Relaxed structures from a DFT study of the reaction AlH(CH3)2* → AlH(CH3)* + CH3* on Al-terminated Al3Ti(110) precovered with 3.6 CH3CH(CH3)O per nm²

They can include metastable forms and reference structures, such as a clean host or a free molecule. Learned potentials proposed many of the starting structures, and made any amorphous part.

A slab (Al66C15H35O5Ti18), relaxed in rev-vdW-DF2 with the first 48 atoms held:
139
Lattice="10.842 0 0 -2.7105 12.9145 0 0 0 27.5" pbc="T T F"
Al 1.355 2.152 6
Al 4.066 2.152 6
Al 6.776 2.152 6
Al 9.487 2.152 6
Al -1.355 6.457 6
Al 1.355 6.457 6
Al 4.066 6.457 6
Al 6.776 6.457 6
Al -1.355 10.762 6
Al 1.355 10.762 6
Al 4.066 10.762 6
Al 6.776 10.762 6
Al 0 0 7.355
Ti 2.711 0 7.355
Al 5.421 0 7.355
Ti 8.132 0 7.355
Ti 0 4.305 7.355
Al 2.71 4.305 7.355
Ti 5.421 4.305 7.355
Al 8.132 4.305 7.355
Al 0 8.61 7.355
Ti 2.711 8.61 7.355
Al 5.421 8.61 7.355
Ti 8.131 8.61 7.355
Al 1.355 2.152 8.71
Al 4.066 2.152 8.71
Al 6.776 2.152 8.71
Al 9.487 2.152 8.71
Al -1.355 6.457 8.71
Al 1.355 6.457 8.71
Al 4.066 6.457 8.71
Al 6.776 6.457 8.71
Al -1.355 10.762 8.71
Al 1.355 10.762 8.71
Al 4.066 10.762 8.71
Al 6.776 10.762 8.71
Ti 0 0 10.066
Al 2.711 0 10.066
Ti 5.421 0 10.066
Al 8.132 0 10.066
Al 0 4.305 10.066
Ti 2.71 4.305 10.066
Al 5.421 4.305 10.066
Ti 8.132 4.305 10.066
Ti 0 8.61 10.066
Al 2.711 8.61 10.066
Ti 5.421 8.61 10.066
Al 8.131 8.61 10.066
Al 1.359 2.163 11.426
Al 4.052 2.168 11.433
Al 6.776 2.158 11.425
Al 9.479 2.159 11.427
Al 4.083 6.474 11.398
Al 6.756 6.469 11.399
Al 9.474 6.462 11.368
Al -1.363 10.763 11.416
Al 1.349 10.763 11.417
Al 4.076 10.768 11.416
Al 6.8 10.769 11.409
Al 1.355 6.472 11.459
Ti 5.421 4.316 12.695
Ti 8.144 8.585 12.699
Ti 0.007 12.901 12.747
Ti 5.418 12.887 12.724
Ti -0.017 4.342 12.751
Ti 2.721 8.614 12.779
Al -0.005 0.025 12.929
Al 8.111 4.322 12.9
Al 2.715 4.392 12.926
Al 5.441 8.652 12.883
Al 5.429 0.026 13.015
Al 0.01 8.604 13.005
Al 9.481 6.47 13.986
Al 4.144 2.24 14.093
Al 6.752 2.238 14.118
Al 9.512 2.224 14.117
Al 1.281 2.274 14.073
Al 6.838 6.537 14.07
Al 4.06 6.559 14.086
Al -1.304 10.824 14.096
Al 1.379 10.757 14.072
Al 4.053 10.775 14.079
Al 6.724 10.814 14.095
Al 1.351 6.449 14.369
O 2.695 1.958 15.276
O 8.139 2.121 15.436
O 5.476 6.487 15.38
O 8.125 10.666 15.382
O 1.335 6.336 16.14
H 7.553 0.343 16.334
H 8.515 8.849 16.31
H 10.03 0.413 16.4
H 5.197 4.711 16.401
H -0.652 6.87 16.434
H 6.077 9.262 16.491
H 0.422 12.566 16.542
C 8.052 1.286 16.634
H 7.597 5.256 16.567
C 5.477 5.753 16.645
C 8.166 9.859 16.604
C 2.597 1.742 16.722
H -0.398 4.42 16.792
H 4.506 0.731 16.88
H 1.532 1.52 16.913
H 2.453 3.887 17.04
C 0.232 6.481 17.008
C 3.444 0.543 17.105
C 9.447 0.975 17.148
H 3.438 6.368 17.104
H -0.676 10.531 17.106
H 6.243 2.318 17.231
C 6.879 5.768 17.23
C 6.768 9.761 17.189
H 4.073 3.195 17.334
H 9.979 1.909 17.395
C 2.992 3.018 17.444
H 7.223 6.802 17.389
H 6.372 10.763 17.421
C -0.176 5.134 17.601
C 4.439 6.372 17.564
H 0.855 8.464 17.619
C -1.679 10.492 17.558
C 7.21 2.02 17.663
H 4.711 7.413 17.8
H -1.989 11.517 17.813
H 7.731 2.927 18.006
H 9.381 0.364 18.062
C 0.567 7.511 18.085
H 6.792 9.176 18.122
H 3.349 0.337 18.183
H 0.642 4.727 18.216
H -1.07 5.237 18.238
H 6.884 5.248 18.201
H 7.014 1.373 18.533
H 2.77 2.932 18.52
H 4.386 5.804 18.507
H -1.608 9.902 18.484
H 1.415 7.155 18.692
H -0.292 7.684 18.753
